Calculated properties

r²SCAN predicts that trigonal AlInBN₃ (P3m1) has a lattice constant a of 3.079 Å, a c of 7.709 Å, a ρ of 5.107 g/cm3 and a ⟨dNN⟩ of 1.756 Å. PBEsol predicts that monoclinic GaInSc₄N₆ (Pm) has a lattice constant a of 5.451 Å, a cell parameter along the b axis of 3.168 Å, a c of 7.731 Å, a ρ of 5.579 g/cm3, a ⟨dNN⟩ of 2.197 Å and a lattice parameter β (conventional cell) of 90.96 °. PBE+D3(BJ) gives monoclinic PtSnS₄ (C2/m) (ε_biax = +1.5% in the (001) plane) a lattice constant a of 12.67 Å, a cell parameter along the b axis of 3.669 Å, a c of 6.236 Å, a ρ of 5.844 g/cm3, a ⟨dNN⟩ of 2.431 Å and a shortest S–X distance (X in the first shell) of 2.394 Å. r²SCAN gives Ta2Nb2AsP3 (Pmm2) (-1.2% uniaxial strain along [100]) a lattice constant a of 3.310 Å, a cell parameter along the b axis of 3.381 Å, a c of 11.56 Å, a ρ of 9.189 g/cm3, a ⟨dNN⟩ of 2.538 Å and a shortest Ta–X distance (X in the first shell) of 2.526 Å. LDA gives trigonal Zn₅MgSe₆ (P3m1) a lattice constant a of 3.966 Å, a c of 19.63 Å, a ρ of 5.122 g/cm3, a ⟨dNN⟩ of 2.426 Å, a shortest Se–X distance (X in the first shell) of 2.412 Å and a maximum first-shell Se–neighbour separation r_max of 2.555 Å. r²SCAN gives orthorhombic ZnHg₂CdTe₄ (Pmm2) (uniaxial strain ε = -2.4% along [001]) a lattice constant a of 4.602 Å, a cell parameter along the b axis of 9.228 Å, a c of 6.293 Å, a ρ of 6.769 g/cm3, a ⟨dNN⟩ of 2.741 Å and a shortest Hg–X distance (X in the first shell) of 2.827 Å. PBE predicts that monoclinic AlGa₃InY₃N₈ (Pm) has a lattice constant a of 6.030 Å, a cell parameter along the b axis of 3.479 Å, a c of 11.08 Å, a ρ of 5.213 g/cm3, a ⟨dNN⟩ of 2.029 Å and a lattice parameter β (conventional cell) of 90.22 °. PBE gives rhombohedral Al₂O₃ (alumina) (R3m) a lattice constant a of 3.040 Å, a c of 17.53 Å, a ρ of 3.620 g/cm3, a ⟨dNN⟩ of 1.886 Å, a shortest O–X distance (X in the first shell) of 1.756 Å and a maximum first-shell O–neighbour separation r_max of 2.010 Å. In experiments on Al2O3 (corundum, R-3c), the density is 4 g/cm³ (ruby).